Ti(N(CH3)2)2Cp adsorbed on Si/Ti-terminated C54-TiSi2(131) (axes a < b < c)
functional: RPBE//rev-vdW-DF2
remark: the same calculation in rev-vdW-DF2 missed its lab check
reaction energy to form it from solid titanium and gaseous CH4, NH3 and H2: 8.44 eV

Al(N(CH3)2) adsorbed on Al-terminated Ni2Al3(10-11)
functional: rev-vdW-DF2
remark: this method missed its lab check
reaction energy to form it from solid aluminum and gaseous CH4, NH3 and H2: 0.77 eV